{"compound": "amorphous HfO2 with 6.7 OH/nm²", "system": "HfI4 adsorbed on a full inhibitor layer of bis(dimethylamino)dimethylsilane (bound by SiMe2(NMe2)2 + H* → SiC4H12N* + C2H7N; 1.7 per nm²), less one molecule per cell,, supercell area 1.19 nm², p_gas = 10 Pa", "method": "transition-state theory on r2SCAN+rVV10", "remark": "not checked against measurements; one patch of a glass that a learned potential made; with estimated vibrations", "common logarithm of the fraction of sites occupied by the intact molecule at equilibrium at 250 °C, disregarding reactions": -2.0}
{"compound": "4H-SiC(0001) surface with one OH group bonded to each topmost Si", "system": "reaction O-H* + HfCp(NMe2)3 → O-Hf(NMe2)3* + CpH (HfCp(NMe2)3 = (cyclopentadienyl)tris(dimethylamido)hafnium), supercell area 0.98 nm², p_gas = 10 Pa", "method": "transition-state theory on HSE06-D3(BJ)//r2SCAN+rVV10", "remark": "r2SCAN+rVV10 missed its lab check on sticking probabilities; on the hexagonally stacked one of this polytype's two terraces; the saddle may be that of another motion; with estimated vibrations", "common logarithm of the forward reaction rate coefficient (per second, from the adsorbed state) at 250 °C": -8.5}
{"compound": "bare W2N(001) (tetragonal, β-Mo2N-type)", "system": "reaction Ru(EtCp)2 → C14H17Ru* + H* (by C-H scission, on the surface's metal atoms; Ru(EtCp)2 = bis(ethylcyclopentadienyl)ruthenium) at a full inhibitor layer of (dimethylamino)trimethylsilane (bound by SiMe3(NMe2) → SiC5H14N* + ½ H2; 2.0 per nm²), surface cell area 1.46 nm²", "method": "optB88-vdW//r2SCAN+rVV10", "remark": "not checked against measurements; its electronic state is in doubt; the slab has a lower form; the top may be a constrained point on the way into the layer", "apparent barrier (transition state vs. separated reactants) [eV]": 0.59, "energy barrier with respect to the adsorbed state [eV]": 1.84, "shift of the transition-state energy by the inhibitor, inhibited less uninhibited surface, each at its best site [eV]": 4.00}
{"compound": "Ru(0001) at full monolayer H* coverage on fcc sites", "system": "reaction Hf(NMe2)4 → Hf(NMe2)3* + NMe2* (Hf(NMe2)4 = tetrakis(dimethylamido)hafnium), supercell area 1.01 nm², p_gas = 10 Pa", "method": "transition-state theory on rev-vdW-DF2//r2SCAN+rVV10", "remark": "this method missed its lab check on sticking probabilities; a structure isn't fully relaxed; another reaction may be faster; crowded by its periodic images; from a constrained structure, not a true saddle; the product can fall back, so it assumes a further step that takes 1 s; with estimated vibrations", "log10 of net reaction events per site per second at 150 °C, disregarding competing reactions": -14.6, "log10 of net reaction events per site per second at 250 °C, disregarding competing reactions": -15.1, "log10 of net reaction events per site per second at 350 °C, disregarding competing reactions": -15.3, "log10 of net reaction events per site per second at 450 °C, disregarding competing reactions": -15.5}
{"compound": "clean W(110)", "system": "reaction C4H9S* → C4H9* + S* at a full inhibitor layer of butanethiol (bound by BuSH → C4H9S* + ½ H2; 6.1 per nm²), surface cell area 1.48 nm²", "method": "optB88-vdW//r2SCAN+rVV10", "remark": "r2SCAN+rVV10 missed its lab check on layers' densities and losses; the products may lie far above their lowest places", "reaction energy with products adsorbed [eV]": -0.24}
{"compound": "Si0.5Ge0.5(100) whose mixed Si-Ge dimers bear OH on Si and H on Ge, on alternating sides of the row", "system": "tetrakis(dimethylamido)hafnium adsorbed, surface cell area 1.22 nm²", "method": "r2SCAN+rVV10", "remark": "not checked against measurements; one random arrangement of the alloy", "molecular ΔE_ads (negative for binding) [eV]": -1.14}
{"compound": "distorted bare cubic TaN(100) surface", "system": "reaction MoOCl4 → MoOCl3* + Cl*, surface cell area 1.54 nm²", "method": "r2SCAN+rVV10", "remark": "this method missed its lab check on barriers; a structure isn't fully relaxed; other bonds change too; the ideal slab's distortion is peculiar to this cell", "apparent barrier (transition state vs. separated reactants) [eV]": -7.30}
{"compound": "wurtzite CoO(0001) with 5.7 bridging OH per nm² (a model of cobalt's native oxide)", "system": "reaction [C2H5O]* + Ru(tmm)(CO)3 → [C2H5O]Ru(tmm)(CO)2* + CO (Ru(tmm)(CO)3 = tricarbonyl(trimethylenemethane)ruthenium) at a full inhibitor layer of ethanol (bound by EtOH + OH* → C2H5O* + H2O; 5.7 per nm²), less one molecule per cell,, 1.40 nm² cell, gas at 10 Pa", "method": "transition-state theory on HSE06-D3(BJ)//r2SCAN+rVV10", "remark": "not checked against measurements; from a constrained structure, not a true saddle; other bonds change too; the final products' energy is unknown; with estimated vibrations", "log10 of net reaction events per site per second at 150 °C, disregarding competing reactions": -39.9, "log10 of net reaction events per site per second at 250 °C, disregarding competing reactions": -32.4, "log10 of net reaction events per site per second at 350 °C, disregarding competing reactions": -27.3}
{"compound": "bare amorphous Al2O3 surface", "system": "reaction Hf(OtBu)4 → Hf(OtBu)3* + OtBu* (Hf(OtBu)4 = tetrakis(tert-butoxo)hafnium), supercell area 1.11 nm², p_gas = 10 Pa", "method": "transition-state theory on r2SCAN+rVV10", "remark": "this method missed its lab check on sticking probabilities; an upper limit; crowded by its periodic images; no saddle was found; one patch of a glass that a learned potential made", "log10 of net reaction events per site per second at 150 °C, disregarding competing reactions": 4.1, "log10 of net reaction events per site per second at 250 °C, disregarding competing reactions": 4.0, "log10 of net reaction events per site per second at 350 °C, disregarding competing reactions": 4.0, "log10 of net reaction events per site per second at 450 °C, disregarding competing reactions": 4.0}
{"compound": "TiN(111) with a full monolayer of O at the next-layer N lattice sites and 1/3 ML H bonded to O", "system": "reaction O-H* + Zr(NMe2)4 → O-Zr(NMe2)3* + HNMe2 (with further changes of bonds; Zr(NMe2)4 = tetrakis(dimethylamido)zirconium), surface cell area 0.93 nm²", "method": "r2SCAN+rVV10", "remark": "not checked against measurements; other bonds change too; the gaseous product is hardly bound there", "ΔE_rxn (separated reactants → adsorbed products) [eV]": -3.29}
{"compound": "amorphous SiO2 with 4.1 OH/nm²", "system": "reaction O-[C3H9Si]* + GaMe3 → O-GaMe2* + [C3H9Si]Me (GaMe3 = trimethylgallium) at a full inhibitor layer of (dimethylamino)trimethylsilane (bound by SiMe3(NMe2) + H* → SiC3H9* + C2H7N; 2.8 per nm²), less one molecule per cell,, surface cell area 1.45 nm²", "method": "rev-vdW-DF2//r2SCAN+rVV10", "remark": "not checked against measurements; includes a rearrangement of the surface; one patch of a glass that a learned potential made; the slab has a lower form", "ΔE_rxn (separated reactants → adsorbed products) [eV]": -0.02, "overall reaction energy, separated reactants to separated products [eV]": 0.10}
{"compound": "clean Cu(111)", "system": "reaction [C8H17O3P]H* + Ru(EtCp)2 → [C8H17O3P]Ru(EtCp)* + EtCpH (Ru(EtCp)2 = bis(ethylcyclopentadienyl)ruthenium) at a full inhibitor layer of octylphosphonic acid (bound by OctPO3H2 → PC8H18O3* + ½ H2; 5.4 per nm²), supercell area 1.48 nm², p_gas = 10 Pa", "method": "transition-state theory on rev-vdW-DF2//r2SCAN+rVV10", "remark": "not checked against measurements; from a constrained structure, not a true saddle; with estimated vibrations", "common logarithm of the forward reaction rate coefficient (per second, from the adsorbed state) at 250 °C": -95.4}